Simulation summary

crystal, theory, remark, defect segregation energy with respect to bulk TiN (negative = bound) [eV]
diffusion of the interstitial Cu along the Σ5 (210)[001] symmetric tilt grain boundary in rock-salt TiN, PBEsol, not checked against measurements, -6.98